1. C8H3NOS2 (P21/c): r²SCAN+rVV10 electron mass (at 20° from a) 4.3 m_e, electron mass (at 20° from the normal to the ab plane) 5.4 m_e, electron mass (along b) 7.0 m_e
2. orthorhombic Tl3Mn2Br3Cl4 (Immm, No. 71): r²SCAN+U+rVV10 electron mass (along a) 0.32 m_e, electron mass (along b) 0.49 m_e
3. trigonal Ta3SeI3Br4 (P3m1, No. 156): r²SCAN+rVV10 electron mass (in the ab plane) 4.7 m_e, electron mass (along c) 1.0 m_e
4. triclinic U2I6Br (P1, No. 1): r²SCAN+U electron mass (at 8° from the normal to the ab plane) 1.9 m_e, electron mass (at 6° from b) 5.8 m_e, electron mass (at 5° from a) 7.5 m_e
5. Rb2K2BeAs2 (R-3m): r²SCAN+rVV10 electron mass (in the ab plane) 0.29 m_e, electron mass (along c) 0.30 m_e
6. monoclinic Na2PtH2F8 (C2/m, No. 12): r2SCAN meta-GGA electron mass (along b) 5.9 m_e, electron mass (at 5° from the normal to the ab plane) 7.3 m_e, electron mass (at 5° from a) 10 m_e
7. Ag3As11 (Cm): r²SCAN+rVV10 electron mass (at 21° from the normal to the ab plane) 0.16 m_e, electron mass (at 2° from [10−1]) 0.22 m_e, electron mass (along b) 0.38 m_e
8. KScGe2Br8 (P-1): r²SCAN+rVV10 electron mass (at 6° from [1−1−1]) 0.67 m_e, electron mass (at 25° from [111]) 2.0 m_e, electron mass (at 7° from [01−1]) 28 m_e
9. monoclinic LiSi2BO6 (P21, No. 4): r2SCAN meta-GGA electron mass (at 29° from a) 0.57 m_e, electron mass (across that direction) 0.56 m_e
10. Ba3Sr4(BO3)3F5 (P63mc): r2SCAN meta-GGA electron mass (in the ab plane) 2.2 m_e, electron mass (along c) 1.4 m_e
11. monoclinic Ba3YMo2O9 (C2/m, No. 12): r²SCAN+U electron mass (along b) 2.4 m_e, electron mass (along a) 3.0 m_e
12. monoclinic RbCuCoCl4 (P21/m, No. 11): r²SCAN+U+rVV10 electron mass (along b) 22 m_e